First-principles data

anatase TiO2 with 1 La for Ti and 1 P for Ti in 8 formula units, lowest arrangement found, stress-free, space group P1, the ideal anatase cell's axes a ≤ b by PBEsol on r2SCAN+rVV10 geometries (remark: not checked against measurements; the anatase cell is probably only metastable; the anatase cell is partly reconstructed) => average phosphorus Born charge along a 3.95 e, bb component of the Born effective charge tensor averaged over P sites 3.20 e, ⟨Z*_cc⟩ of P 4.38 e, average oxygen Born charge along a -2.79 e, bb component of the Born effective charge tensor averaged over O sites -2.35 e, ⟨Z*_cc⟩ of O -2.35 e
anatase-type TiO₂ with Ti-site co-doping by 1 Al and 1 P per 8 formula units, stress-free P1 structure, lowest-energy arrangement identified, parent anatase axes, a ≤ b by PBEsol on r2SCAN+rVV10 geometries (remark: not checked against measurements) => average phosphorus Born charge along a 4.31 e, bb component of the Born effective charge tensor averaged over P sites 4.81 e, ⟨Z*_cc⟩ of P 4.28 e, average oxygen Born charge along a -2.77 e, bb component of the Born effective charge tensor averaged over O sites -2.56 e, ⟨Z*_cc⟩ of O -2.39 e